Task: estimate the HSE06 ΔSCF on r2SCAN+rVV10 geometries result for an O atom (in C6H18N3O3Zr; bonded to O and C; accepting an H bond from O) of the adsorbed product of the step O-Zr(NMe2)3* + O3 → O-Zr(NMe2)2(NMeCH2-OOOH)* (earlier: Zr(NMe2)4 binds at O-H and loses NMe2 as HNMe2) on α-cristobalite SiO2(101) surface with 4.9 single silanol groups per nm² (surface coverage 0.61 nm⁻²) (remark: not checked against measurements; the product may have lower forms; less sure, as electrons probably drifted into a level that the hole pulls down).
Answer: O 1s core-level shift with respect to O bound to another O in gaseous O3 -2.73 eV

Q: What does r2SCAN ΔSCF on HSE06 geometries give for an O atom (bonded to 2 Si at 1.60 to 1.68 Å with an angle of 146°; 2.5 Å from the defect's centre; at the Si/SiO2 interface at the channel's upper face) at interstitial H (charge +1; 0.9 Å into the Si from the Si/SiO2 interface at the channel's upper face) in a stack of Si(001)/SiO2/HfO2 stack (remark: atoms' shifts narrowly missed their lab check; one small model of the interface)?
A: The O 1s core-level shift relative to the same atom in the defect-free structure is 0.94 eV.

Task: estimate the r2SCAN ΔSCF result for an O atom (of a hydroxyl; neighbours Ga at 1.91 Å (which has 4 O), In at 2.25 Å (5 O), Zn at 2.45 Å (5 O); H at 0.982 Å; 0.98 Å from the defect) at interstitial H (charge +1; as a hydroxyl; nearest metals Ga at 2.5 Å, In at 2.7 Å, In at 2.9 Å, Zn at 3.1 Å and Ga at 3.1 Å) in In-Ga-Zn oxide (amorphous, 2:3:1 metal atomic ratio) (remark: a learned potential made the glass; without the cell's charged background, about 0.2 eV higher per unit of positive charge).
Answer: O 1s binding energy relative to the average for oxygen in the defect-free film 0.95 eV

Task: estimate the r2SCAN ΔSCF result for an O atom (of a hydroxyl; neighbours In at 2.20 Å (which has 6 O), In at 2.20 Å (5 O), In at 2.48 Å (4 O); H at 0.967 Å; 0.97 Å from the defect) at interstitial H (charge -1; as a hydroxyl; nearest metals In at 2.5 Å, In at 2.5 Å, Zn at 2.9 Å, In at 2.9 Å and Zn at 3.0 Å) in In-Ga-Zn oxide (amorphous, 2:1:3 metal atomic ratio) (remark: a learned potential made the glass; metals trap two of the electrons, and in HSE06 such forms are almost never as stable as charge +1; includes a lasting rearrangement of the glass; without the cell's charged background, about 0.2 eV higher per unit of positive charge).
Answer: O 1s binding energy relative to the average for oxygen in the defect-free film 1.42 eV